* reaction Rh(acac)(cod)* + O* → Rh(cyclo[CH2CH2CHCHCH2CHCHCH])(acac)* + OH* on Rh(211), acac: acetylacetonate, cod: 1,5-cyclooctadiene: rev-vdW-DF2 (remark: further bonds break past the saddle) C-H separation at the saddle point for the dissociating bond 1.61 Å, forming H-O bond distance at the TS 1.10 Å, imaginary frequency of the transition state (magnitude, rigid slab) 816 cm⁻¹, net Bader charge of the adsorbate at the transition state -0.75 e, ΔE_ZPE‡ for the forward reaction -0.24 eV
* the reaction CH3CH(CH3)CH3* → CH3C(CH3)CH3* + H* on Ru(0001): rev-vdW-DF2 C-H separation at the saddle point for the dissociating bond 1.56 Å, imaginary frequency of the transition state (magnitude, rigid slab) 911 cm⁻¹, net Bader charge of the adsorbate at the transition state -0.12 e, ΔE_ZPE‡ for the forward reaction -0.17 eV
* elementary step CH₂CCH* + * → CH₂CC* + H* on Ir(211): rev-vdW-DF2 C-H separation at the saddle point for the dissociating bond 1.50 Å, imaginary frequency of the transition state (magnitude, rigid slab) 775 cm⁻¹, net Bader charge of the adsorbate at the transition state -0.50 e, ΔE_ZPE‡ for the forward reaction -0.15 eV
* reaction CH₃C(CH₃)N* + O* → CH₃C(CH₂)N* + OH* on the Mo(111) surface: rev-vdW-DF2 C-H separation at the saddle point for the dissociating bond 1.45 Å, forming H-O bond distance at the TS 1.28 Å, imaginary frequency of the transition state (magnitude, rigid slab) 1464 cm⁻¹, net Bader charge of the adsorbate at the transition state -1.81 e, ΔE_ZPE‡ for the forward reaction -0.13 eV